1. Fe1 Ga2 La6 [P-62m, hexagonal]: r2SCAN + spin-orbit coupling orbital moment of Fe for c-axis magnetisation 0.040 μ_B, Fe orbital moment for magnetization along [120] 0.040 μ_B
2. Co4 Pd1 Pt5 [P4/mmm, tetragonal]: r2SCAN + spin-orbit coupling orbital moment of Pd for c-axis magnetisation 0.020 μ_B, orbital magnetic moment of palladium with spins along the a axis -0.005 μ_B
3. Cr2 Pd9 Sb1 [P4/mmm, tetragonal]: r2SCAN + spin-orbit coupling orbital moment of Cr for c-axis magnetisation 0.021 μ_B, orbital magnetic moment of chromium with spins along the a axis 0.021 μ_B
4. Mn1 Ni12 Sb3 [P4/mmm, tetragonal]: r2SCAN + spin-orbit coupling orbital moment of Mn for c-axis magnetisation 0.015 μ_B, orbital magnetic moment of manganese with spins along the a axis 0.016 μ_B
5. Ni5 Pt1 Rh6 [Cmmm, orthorhombic]: r2SCAN + spin-orbit coupling orbital moment of Pt for c-axis magnetisation 0.090 μ_B, orbital magnetic moment of platinum with spins along the b axis 0.063 μ_B
6. Fe3 Pd2 Rh3 [Immm, orthorhombic]: r2SCAN + spin-orbit coupling orbital magnetic moment of palladium with spins along the a axis 0.046 μ_B
7. Co1 La2 N1 Zn1 [P4/mmm, tetragonal]: r2SCAN + spin-orbit coupling orbital moment of La for c-axis magnetisation -0.005 μ_B, orbital magnetic moment of lanthanum with spins along the a axis -0.006 μ_B
8. Fe1 Mo1 Pt1 Rh1 [I-4m2, tetragonal]: r2SCAN + spin-orbit coupling orbital magnetic moment of rhodium with spins along the a axis 0.007 μ_B